Computed values

Task: estimate the RPBE//r2SCAN+rVV10 result for the etch step *Ru + *Br → RuBr(g) (the Ru is an adatom, and takes Br from the terrace) on Ru(10-10) with 1.1 Br per nm² on its terrace (0.92 nm² cell) (remark: not checked against measurements; its electronic state is in doubt; r2SCAN+rVV10's magnetism here may be an artefact; the open-shell product is less sure).
Answer: desorption energy of the gaseous product 5.40 eV

Q: What does PBEsol ΔSCF on r2SCAN+rVV10 geometries give for a surface Si atom (bonded to Si and 4 Ti, and to Sn of the adsorbate; level with the adsorbate-free surface's top heavy atom; one of 2 alike) beside reacted SnCl4 (split into Cl2Sn (on Si and Ti) and 2 × Cl (on Ti)) on bare C54-TiSi2(001) (coverage 0.64 per nm²) (remark: its lab check passed, but had no case like this; the thin slab distorts; the surface is metastable, as it has a lower form; other products may be lower)?
A: The core-level Si 2p3/2 binding energy (from the Fermi level, calibrated to one measured line) is 99.41 eV and the core-level Si 2p3/2 binding-energy shift (relative to the substrate's own line) is 0.25 eV.

Q: What does HISS give for Mg on In's site in bixbyite In2O3 [Ia-3] (on the In site with 6 O neighbours at a mean 2.19 Å, net spin 1 μB at charge 0 and 0 μB at charge -1, in a metastable form at charge -1) (remark: the same atoms are lower as another defect; the carrier changes its orbital on the way; such barriers missed their lab check, and real ones can be far lower)?
A: The classical capture barrier from the configuration-coordinate curves (electron capture at charge 0) is 0.08 eV and the Marcus capture barrier (electron capture at charge 0) is 0.16 eV.

Task: estimate the DFT-PBEsol result for interstitial Be (Be_{i}) diffusion in InP (path: the lowest for long-range travel, charge +2) (remark: a rival form or path lies close; the same calculation in r2SCAN missed its lab check).
Answer: migration volume (positive if pressure raises the barrier) -2.0 Å³, slope of the migration barrier with tensile biaxial strain in the (001) plane (minimum over orientations) 7 meV/%, slope of the migration barrier with tensile biaxial strain in the (001) plane (maximum over orientations) 8 meV/%, slope of the migration barrier with tensile strain under uniaxial stress along [110] (minimum over orientations) -22 meV/% and slope of the migration barrier with tensile strain under uniaxial stress along [110] (maximum over orientations) 29 meV/%